Calculated properties

## amorphous Ga-Zn oxide (Ga:Zn = 1:5), Zn atom (bonded to 3 O and 1 H; to 4 O without the defect; 1.70 Å from the defect) at interstitial H (charge -1; as H on metal; nearest metals Zn at 1.6 Å, Zn at 1.7 Å, Zn at 2.4 Å, Zn at 2.4 Å and Zn at 3.0 Å)
r2SCAN results
remark: not checked against measurements; a learned potential made the glass; usually not the lowest form at this charge; without the cell's charged background, about 0.2 eV higher per unit of positive charge; with the core hole its sign may differ
initial-state Zn 1s core-level binding energy shift relative to the Zn average in the defect-free film: 0.52 eV
initial-state Zn 1s core-level shift (CLS) from the same atom's binding energy in the pristine structure: -0.02 eV

## the gas-phase ligand exchange Ta(C2H5)(CH3)3Cl + Zn(C2H5)2 → Ta(C2H5)2(CH3)3 + Zn(C2H5)Cl
ωB97X-D3(BJ) results
reacting Ta-Cl bond length in reactant 1: 2.37 Å
Ta-Cl Mayer BO (reacting bond, reactant 1): 1.06
atomic charge of Ta in the first reactant from Hirshfeld population analysis: 0.71 e
internuclear distance of the reacting Zn–C bond in the second reactant: 1.96 Å
Mayer bond order in reactant 2 of the Zn–C bond involved in the reaction: 0.97
Hirshfeld charge on Zn in the second reactant: 0.48 e

## bare Ge(100), with buckled dimers (p(2×2)), surface Ge atom (bonded to 3 Ge, and to C of the adsorbate; 0.4 Å below the adsorbate-free surface's top heavy atom) beside intact adsorbed dicobalt hexacarbonyl tert-butylacetylene, coverage 0.78 per nm²
r²SCAN on r²SCAN+rVV10 geometries results
remark: partly dissociated, with a bond stretched by over 18%
initial-state Bader charge of Ge (no core hole): 0.33 e
Ge Bader charge (core-hole state, incl. hole charge): 0.00 e

## the reaction Si2H6* → 2 SiH3* on Si-terminated tetragonal WSi2(112) precovered with 12.9 O per nm², 1.24 nm² cell
harmonic transition-state theory on rev-vdW-DF2 results
remark: this method missed its lab check on clean surfaces' barriers; the surface itself rearranges; may include a further rebuilding of the surface; only an estimate, as no saddle converged
log10 k_fwd (s⁻¹) at 200 °C: -18.7
log10 k_fwd (s⁻¹) at 300 °C: -13.0
log10 k_fwd (s⁻¹) at 400 °C: -9.0
base-10 logarithm of the per-site reverse rate constant in s⁻¹ at 300 °C and unit coverages: -11.2
log10 of the unblocked reaction probability per gas-surface encounter at 300 °C (no blocking by the layer): -24.4

## reactant complex of the gas-phase protolysis MoHCp(CO)3 + HCOOH → MoH(HCOO)(CO)3 + CpH, singlet state
PBE0-D3(BJ)//ωB97X-D3(BJ) results
remark: not checked against measurements
relative enthalpy at 298 K (vs. separated reactants): -20.1 kJ mol⁻¹

## otherwise clean Si0.5Ge0.5(001)-2×1, strained to the lattice of Si (−2.0%), reaction SnH2* → SnH* + H* (decomposition of an adsorbed fragment; the group's H moves to a surface Ge atom that is bonded to its site) bridging neighbouring atoms of two dimers in one row (Si and Si), 2.36 nm² cell
transition-state theory on RPBE//r²SCAN+rVV10 results
remark: r2SCAN+rVV10 missed its lab check on barriers; a state with two lone dangling bonds may have a lower, spin-polarized form; one random arrangement of the alloy
log10 of k in 1/s for the activated step at a temperature of 400 °C: 8.7
log10 of k in 1/s for the activated step at a temperature of 600 °C: 9.6
log10 of k in 1/s for the activated step at a temperature of 800 °C: 10.2
log10 of k in 1/s for the activated step at a temperature of 1000 °C: 10.6

## amorphous In-Zn oxide (In:Zn = 5:1), Zn atom (bonded to 5 O; 3.16 Å from the defect) at an O vacancy holding one H (charge +1; as H on metal; the missing O was bonded to 2 In and 1 Zn; nearest metals Zn at 1.9 Å, In at 2.2 Å, In at 2.5 Å, Zn at 3.2 Å and In at 3.2 Å)
LAK on r²SCAN geometries results
remark: such values missed their lab check; a learned potential made the glass
⁶⁷Zn quadrupole coupling C_Q (eQV_zz/h): -12.8 MHz

## gaseous SnMe3(NiPr2), name: (diisopropylamido)trimethyltin
G0W0@ωB97X-D3(BJ)//ωB97X-D3(BJ) results
remark: not checked against measurements
binding energy of occupied level 8, counted from the highest, with levels of like energy grouped: 13.4 eV
binding energy of occupied level 9, counted from the highest, with levels of like energy grouped: 13.7 eV
binding energy of occupied level 10, counted from the highest, with levels of like energy grouped: 14.1 eV
binding energy of occupied level 11, counted from the highest, with levels of like energy grouped: 14.7 eV
binding energy of occupied level 12, counted from the highest, with levels of like energy grouped: 14.9 eV
binding energy of occupied level 13, counted from the highest, with levels of like energy grouped: 15.5 eV

## monoclinic (P21/c) Hf0.5Zr0.5O2 with Ga on 12.5% of the cation sites and compensating vacancies on 3.12% of the O sites, clamped to the polar phase's (001) plane at +2% biaxial strain, in its own lowest orientation, one quasi-random Hf14Zr14Ga4O62 cell
LDA results
remark: not checked against measurements; the polar phase is strongly distorted
energy relative to the polar orthorhombic Pca2_1 film: -67.3 meV per formula unit

## hydroxylated α-Al2O3(0001), with 15.3 bridging OH per nm², band of the rock of CH3 bonded to Si (mixed with the bend of OH bonded to two Al; the highest in wavenumber of 3 such; 3 modes per cell) at the reacting site before the step O-SiMe3* + TiCl4 → O-TiCl3* + SiMe3Cl (earlier: SiMe3(NMe2) binds at O-H and loses NMe2 as HNMe2), 1.4 nm² cell
PBEsol results
remark: such values missed their lab check in r2SCAN+rVV10
intensity-weighted mean harmonic frequency: 809 cm⁻¹

## Ca-doped GaN (P63mc, 2.78% of Ga sites substituted, 1.2×10²¹ cm⁻³), neutral dopants arranged periodically, fixed undoped r2SCAN cell, without spin-orbit interaction
LAK on r²SCAN geometries results
remark: not checked against measurements; its carriers are neither clearly free nor bound; the valence band edge is ill-defined
theoretical average position of the spin-minority impurity-derived gap band with respect to the valence band top: 0.18 eV
theoretical lower edge of the minority-spin impurity band in the gap relative to the VBM: 0.14 eV
theoretical top of the minority-spin in-gap impurity band relative to the VBM: 0.20 eV
degree of filling of the minority-spin dopant band in the forbidden gap: 10 %
Ca character of the minority-spin in-gap impurity band: 7 %
projection of the spin-down (minority) in-gap impurity band onto the atoms adjacent to Ca: 46 %

## Y at the [1-210](10-11) STGB in hcp Ru (tilt axis [1-210], boundary plane (10-11)), one segregated atom for every 0.66 nm² of boundary
RPBE results
remark: only its sign in r2SCAN was checked against measurements
Rice-Wang ΔW_sep per solute, most favorable free-surface site on either side of the fracture (< 0 embrittling): -2.56 eV

## the reaction AlH(CH3)2* → Al(CH3)2* + H* on Al/Ni-terminated NiAl(110) precovered with 2.4 acac per nm², 1.64 nm² cell, acac: acetylacetonate
harmonic transition-state theory on optB88-vdW//rev-vdW-DF2 results
remark: the same calculation in rev-vdW-DF2 missed its lab check on clean surfaces' barriers; the layer rearranges into a lower form than its reference
base-10 logarithm of the per-site reverse rate constant in s⁻¹ at 300 °C and unit coverages: 8.1

## amorphous Ga-Zn mixed oxide with a molar Ga-to-Zn ratio of 1:2, O atom (bonded to 1 Ga and 3 Zn; 3.75 Å from the defect) at an O vacancy holding one H (charge -1; as H on metal; the missing O was bonded to 1 Ga and 3 Zn; nearest metals Ga at 1.7 Å, Zn at 1.9 Å, Zn at 2.1 Å, Zn at 2.3 Å and Ga at 3.5 Å)
r2SCAN results
remark: not checked against measurements; a learned potential made the glass; metals trap two of the electrons, and in HSE06 such forms are almost never as stable as charge +1; without the cell's charged background, about 0.2 eV higher per unit of positive charge; with the core hole its sign may differ
initial-state O 1s core-level binding energy shift relative to the O average in the defect-free film: 0.09 eV
initial-state O 1s core-level shift (CLS) from the same atom's binding energy in the pristine structure: -0.36 eV

## thermal ALD of Cu on Cu(111) from [CuI]3, then CH3CH(CH3)OH, doses: 10 Pa for 2 s then 100 Pa for 10 s, with 5 s purges
a mean-field microkinetic model on rev-vdW-DF2 (worse than guessing on published processes) results
remark: this model missed its lab check; growth may be false or begin too cold, as the functionals may put it too far downhill; by-products leave only because the model's crowding weakens their binding; unlimited, CVD-like growth from an endless supply of gas
net per-cycle Cu growth at 400 °C: 3.0 atoms/nm²

## the aqueous cleavage of the Si-N bond of Si(NHSiH3)(OH)2-NHSiH3 (a cluster model of silicon nitride) by F⁻ with NH4⁺, 3 further explicit waters, etchant at 1 mol/L, its parts already together, associative path
PBE0-D3(BJ)/SMD//B3LYP-D4 results
remark: this method missed its lab check; the change with temperature is unreliable; ωB97M-V's Si-N barriers are far below those from measured etch rates
log₁₀(k_TST/s⁻¹) per bond (80 °C, [preassociated etchant] = 1 M): 4.1